{"compound": "silver arsenate", "space_group": "No. 218", "system": "Ta-for-As substitution, substitution level 1/4", "method": "DFT-PBEsol", "electronic DOS in a window of about ±0.4 eV centered on the Fermi energy [states/eV per atom]": 0.308}
{"compound": "ordered Cs₀.₇₅K₀.₂₅HfTe₂", "space_group": "No. 160", "method": "BEEF-vdW", "electronic DOS in a window of about ±0.4 eV centered on the Fermi energy [states/eV per atom]": 0.526, "ΔE_mix vs. R3m KHfTe₂ and R3m CsHfTe₂ [meV atom⁻¹]": 6.637}
{"compound": "RhIr₂Te₆", "space_group": "No. 12", "system": "Sb-for-Ir substitution, substitution level 1/12", "method": "DFT-PBEsol", "electronic DOS in a window of about ±0.4 eV centered on the Fermi energy [states/eV per atom]": 0.335}
{"compound": "D022 niobium trialuminide", "system": "Sc-for-Nb substitution, Sc doping level: 20%", "method": "DFT-HSE06", "electronic DOS in a window of about ±0.4 eV centered on the Fermi energy [states/eV per atom]": 0.239}
{"compound": "ordered Hf₀.₅Ti₀.₅Ni₂", "space_group": "No. 216", "system": "Pt-for-Ni substitution, substitution level 1/16", "method": "optB88-vdW", "electronic DOS in a window of about ±0.4 eV centered on the Fermi energy [states/eV per atom]": 1.094}
{"compound": "ZrPtGa", "space_group": "No. 194", "system": "neutral missing Ga atom, 36-site supercell", "method": "DFT-PBEsol", "electronic DOS in a window of about ±0.4 eV centered on the Fermi energy [states/eV per atom]": 0.617}
{"compound": "LaHg2Tl", "space_group": "Fm-3m", "method": "DFT-r2SCAN", "electronic DOS in a window of about ±0.4 eV centered on the Fermi energy [states/eV per atom]": 0.433}
{"compound": "Ca₆MgGa", "space_group": "No. 12", "system": "Al-for-Ga substitution, substitution level 1/4", "method": "HSE12s", "electronic DOS in a window of about ±0.4 eV centered on the Fermi energy [states/eV per atom]": 0.675}